gaseous GeOI, name: iodooxogermanium | ωB97M-V//ωB97X-D3(BJ) (remark: spin-contaminated) | E(cation//rearranged cation) − E(cation//neutral) -1.73 eV
gaseous Pb(OH)2, name: dihydroxolead | ωB97M-V//ωB97X-D3(BJ) | energy of the optimised cation relative to the vertically ionised molecule -0.57 eV | anion relaxation energy (E_relaxed − E_neutral geometry) -0.21 eV
gaseous BiMe3, name: trimethylbismuth | ωB97M-V//ωB97X-D3(BJ) | energy of the optimised cation relative to the vertically ionised molecule -0.47 eV
gaseous Ge(OH), name: hydroxogermanium | ωB97M-V//ωB97X-D3(BJ) | energy of the optimised cation relative to the vertically ionised molecule -0.26 eV | anion relaxation energy (E_relaxed − E_neutral geometry) -0.11 eV
gaseous WO2, name: tungsten dioxide | ωB97M-V//ωB97X-D3(BJ) (remark: spin-contaminated) | energy of the optimised cation relative to the vertically ionised molecule -0.07 eV | anion relaxation energy (E_relaxed − E_neutral geometry) -0.16 eV
gaseous TaF5(AsH3), name: (arsine)pentafluorotantalum | ωB97M-V//ωB97X-D3(BJ) | energy of the optimised cation (weakly bound fragments) relative to the cation at the neutral geometry -2.05 eV | anion relaxation energy (E_relaxed − E_neutral geometry) -0.77 eV
gaseous NbCl5(PH3), name: pentachloro(phosphine)niobium | ωB97M-V//ωB97X-D3(BJ) (remark: DFT may falsely share the charge between the ion's pieces) | energy of the optimised cation (weakly bound fragments) relative to the cation at the neutral geometry -1.13 eV
gaseous ZnEt(SiMe3), name: ethyl(trimethylsilyl)zinc | ωB97M-V//ωB97X-D3(BJ) | energy of the optimised cation relative to the vertically ionised molecule -0.52 eV
gaseous MoCl2, name: molybdenum dichloride | ωB97M-V//ωB97X-D3(BJ) | energy of the optimised cation relative to the vertically ionised molecule -0.20 eV | anion relaxation energy (E_relaxed − E_neutral geometry) -0.68 eV
gaseous RuO2(OH), name: hydroxodioxoruthenium | ωB97M-V//ωB97X-D3(BJ) | energy of the optimised cation relative to the vertically ionised molecule -0.37 eV | anion relaxation energy (E_relaxed − E_neutral geometry) -0.40 eV
gaseous SiCl2, name: silicon dichloride | ωB97M-V//ωB97X-D3(BJ) | energy of the optimised cation relative to the vertically ionised molecule -0.46 eV | anion relaxation energy (E_relaxed − E_neutral geometry) -0.27 eV
gaseous ZrCl3(NHMe), name: trichloro(methylamido)zirconium | ωB97M-V//ωB97X-D3(BJ) | energy of the optimised cation relative to the vertically ionised molecule -0.69 eV | anion relaxation energy (E_relaxed − E_neutral geometry) -0.51 eV
gaseous SeF3, name: selenium trifluoride | ωB97M-V//ωB97X-D3(BJ) | energy of the optimised cation relative to the vertically ionised molecule -2.50 eV | anion relaxation energy (E_relaxed − E_neutral geometry) -0.55 eV
gaseous InMe2Br, name: bromodimethylindium | ωB97M-V//ωB97X-D3(BJ) | energy of the optimised cation relative to the vertically ionised molecule -0.64 eV
gaseous B(SiH3)Cl2, name: dichloro(silyl)borane | ωB97M-V//ωB97X-D3(BJ) | energy of the optimised cation relative to the vertically ionised molecule -0.84 eV | anion relaxation energy (E_relaxed − E_neutral geometry) -0.35 eV
gaseous TeCl4, name: tellurium tetrachloride | ωB97M-V//ωB97X-D3(BJ) | energy of the optimised cation relative to the vertically ionised molecule -0.40 eV | anion relaxation energy (E_relaxed − E_neutral geometry) -1.61 eV